Simulation summary

According to HLE16, Rb$_3$AuSeS [R3c, #161] has an electron band mass of 0.53 mₑ.
At the HSE06+D3(BJ) level, Zn$_2$SiGeSe$_6$ [R3, #146] (remark: doubtful) shows an electron band mass of 0.34 mₑ.
At the r2SCAN level, Pb$_7$SnTe$_8$ [P4/mmm, #123] shows an electron band mass of 0.14 mₑ.
According to r2SCAN, YAsO$_2$S [P3m1, #156] has an electron band mass of 0.62 mₑ.
At the r2SCAN level, In2AlGaP2Sb2 [Pm] shows an electron band mass of 0.07 mₑ.
At the LDA level, In$_4$Al$_2$As$_3$P$_3$ [P3m1, #156] shows an electron band mass of 0.05 mₑ.
According to PBEsol, Ca$_5$Se$_4$Te [Immm, #71] (remark: doubtful) has an electron band mass of 0.37 mₑ.
According to PBEsol, Au$_2$SnS$_2$Se [Cmc2$_1$, #36] (remark: doubtful) has an electron band mass of 0.35 mₑ.
According to mBEEF, Ca$_4$SbTe$_2$Cl [I4/mmm, #139] (remark: doubtful) has an electron band mass of 0.43 mₑ.
At the r2SCAN-L level, Ge$_2$PtSe$_2$S$_4$ [Cm, #8] shows an electron band mass of 0.49 mₑ.
According to HSE06, Al$_5$As$_3$P$_2$ [R3m, #160] has an electron band mass of 0.31 mₑ.
At the LDA level, LiAlS$_2$ [P$\bar{4}$m2, #115] shows an electron band mass of 0.46 mₑ.
At the vdW-DF-cx level, CsNaH$_2$I$_4$ [I422, #97] shows an electron band mass of 0.35 mₑ.
At the HISS level, SrCuAgGeS$_3$Se [P1, #1] (remark: doubtful: this method may have relaxed the cell to another structure than the given one) shows an electron band mass of 0.23 mₑ.
According to MS1, BaSr2O3 [Immm] has an electron band mass of 0.63 mₑ.
At the PBEsol level, SnAsS$_3$ [R$\bar{3}$, #148] shows an electron band mass of 0.44 mₑ.
At the LDA level, Zn$_4$AsPN$_6$ [Cm, #8] shows an electron band mass of 0.29 mₑ.
According to vdW-DF-C09, Lu$_3$CuO$_6$ [P$\bar{1}$, #2] has an electron band mass of 1.64 mₑ.
At the PBEsol level, InAsO$_4$ [Cmcm, #63] shows an electron band mass of 0.28 mₑ.
At the PBEsol level, SrBi2Ga2O7 [R32] shows an electron band mass of 0.91 mₑ.
According to GFN1-xTB (tight binding), B$_5$N$_4$Sb [I$\bar{4}$, #82] has an electron band mass of 1.87 mₑ.
According to r2SCAN, Bi$_6$S$_2$Se$_2$Te$_5$ [C2/m, #12] has an electron band mass of 0.16 mₑ.
According to MVS, ZnSe2C2O6F6 [R-3] has an electron band mass of 0.98 mₑ.
At the r2SCAN level, TiMnIrSn [F$\bar{4}$3m, #216] shows an electron band mass of 0.68 mₑ.